We ran HSE06 on r2SCAN geometries on an O atom (bonded to 2 Ga and 1 Zn; 4.00 Å from the defect) at interstitial H (charge -1; as a hydroxyl; nearest metals Zn at 2.4 Å, Zn at 2.5 Å, Ga at 2.6 Å, Zn at 2.7 Å and Ga at 2.9 Å) in amorphous gallium-zinc oxide (1:1 Ga:Zn) (remark: such values missed their lab check; a learned potential made the glass; metals trap two of the electrons) and found that its ¹⁷O quadrupolar coupling constant C_Q is 5.07 MHz.